DFT results

HSE06 run on diamond cubic silicon, C_Si–V_Si center, charge +1, spin 1/2, about C3v symmetry, nucleus: Si with 4 Si at 2.35 to 2.36 Å, 5.55 Å from the atom with the most spin, mean of 3 alike (remark: sensitive to the k-mesh; the isotropic part lacks core polarization) finished: isotropic ²⁹Si hyperfine coupling a = -6.43 MHz, axial ²⁹Si hyperfine coupling b (A∥ = a + 2b) = -1.91 MHz
HSE06 run on 4H-silicon carbide in P63mc, Si_i, 4H polytype, charge -1, spin 1/2, about C1 symmetry, nucleus: Si with 4 C at 1.79 to 1.89 Å, 2.82 Å from the atom with the most spin (remark: this charge is never the stable one; the isotropic part lacks core polarization) finished: isotropic ²⁹Si hyperfine coupling a = -18.3 MHz, axial ²⁹Si hyperfine coupling b (A∥ = a + 2b) = -1.90 MHz